{"compound": "chalcopyrite CuGaTe₂", "method": "DD-r2SCANH with spin-orbit coupling", "excess of the least direct gap over the band gap by DD-r2SCANH [eV]": 0.00}
{"compound": "MoTe2", "space_group": "P63/mmc", "method": "DD-r2SCANH with spin-orbit coupling", "excess of the least direct gap over the band gap by DD-r2SCANH [eV]": 0.40}
{"compound": "LuTeI", "space_group": "Pmmn", "method": "DD-r2SCANH with spin-orbit coupling", "excess of the least direct gap over the band gap by DD-r2SCANH [eV]": 0.00}
{"compound": "K2LuScS4", "space_group": "P2/m", "method": "DD-r2SCANH with spin-orbit coupling", "excess of the least direct gap over the band gap by DD-r2SCANH [eV]": 0.00}
{"compound": "In3AsSe2I2", "space_group": "Imm2", "method": "DD-r2SCANH with spin-orbit coupling", "excess of the least direct gap over the band gap by DD-r2SCANH [eV]": 0.00}
{"compound": "Cs₂LiPS₄", "space_group": "Fddd", "method": "DD-r2SCANH with spin-orbit coupling", "excess of the least direct gap over the band gap by DD-r2SCANH [eV]": 0.00}
{"compound": "PbBeSiO₄", "space_group": "Cm", "method": "DD-r2SCANH with spin-orbit coupling", "excess of the least direct gap over the band gap by DD-r2SCANH [eV]": 0.22}
{"compound": "CuAlSi₂As₄", "space_group": "I4̄", "method": "DD-r2SCANH with spin-orbit coupling", "excess of the least direct gap over the band gap by DD-r2SCANH [eV]": 0.00}
{"compound": "AgIF₄", "space_group": "I4/mcm", "method": "DD-r2SCANH with spin-orbit coupling", "excess of the least direct gap over the band gap by DD-r2SCANH [eV]": 0.00}
{"compound": "K₃BAs₂", "space_group": "C2/c", "method": "DD-r2SCANH with spin-orbit coupling", "excess of the least direct gap over the band gap by DD-r2SCANH [eV]": 0.00}
{"compound": "Ca(ClO2)2", "space_group": "C2", "method": "DD-r2SCANH", "excess of the least direct gap over the band gap by DD-r2SCANH [eV]": 0.15}
{"compound": "sodium lithium tungsten oxide Na₃LiWO₅", "space_group": "P1̄", "method": "DD-r2SCANH with spin-orbit coupling", "excess of the least direct gap over the band gap by DD-r2SCANH [eV]": 0.00}
{"compound": "lead chloride PbCl₂", "space_group": "Fm3̄m", "method": "DD-r2SCANH with spin-orbit coupling", "excess of the least direct gap over the band gap by DD-r2SCANH [eV]": 1.04}
{"compound": "NaLiZnBr4", "space_group": "Pc", "method": "DD-r2SCANH with spin-orbit coupling", "excess of the least direct gap over the band gap by DD-r2SCANH [eV]": 0.00}
{"compound": "silver gold selenide Ag₃AuSe₂", "space_group": "Cmme", "method": "DD-r2SCANH with spin-orbit coupling", "excess of the least direct gap over the band gap by DD-r2SCANH [eV]": 0.00}
{"compound": "K₂(IO₃)(NO₃)", "space_group": "R3", "method": "DD-r2SCANH with spin-orbit coupling", "excess of the least direct gap over the band gap by DD-r2SCANH [eV]": 0.02}